First-principles data

## Tl2Te3O7 [P-1]
r2SCAN shifted to the HSE06 gap results
principal index of refraction at λ = 589 nm with vibration direction 33° from c: 2.14
RI at 589 nm (vibration direction 65° from b): 2.27
refractive index at 589 nm for light polarized at 24° to a: 2.36